First-principles data

| crystal | space group | system | method | result |
|---|---|---|---|---|
| C15 YCo2 | - | Ca incorporated on the Y sublattice, substitution level 1/8 | BEEF-vdW | density of electronic states g(E) within roughly 0.4 eV on either side of the Fermi level 1.154 states/eV per atom; electron spin polarization in an energy window around EF -57.33 %; net magnetic moment of the simulation cell (spin only) 15.3 μB; largest atomic spin magnetic moment 1.256 μB |
| V2Pd5 | C2/c | (001) surface, 7.0 Å film | hybrid DFT (HSE06) | magnetic moment per atom 0.6 μB/atom |
| monoclinic Nb1 W4 | C2/m, #12 | - | DFT (r2SCAN) | density of electronic states g(E) within roughly 0.2 eV on either side of the Fermi level 0.371 states/eV per atom |
| Al5 Co2 Ni1 Ru2 | - | (11-20) slab, roughly 8 angstroms thick, using the ordered phase's crystallographic axes | vdW-DF3-opt1 | E_vac − EF 5.0 eV |